Simulation summary

Hf2Sc4CuAu (Pmmm), 1 + 1 superlattice | r²SCAN | volume per atom: 20.8 Å³ per atom
rhombohedral CrCu2SbTe4 (R-3m), 2/2 superlattice | MACE-MPA-0 (machine-learned potential) | volume per atom: 31.7 Å³ per atom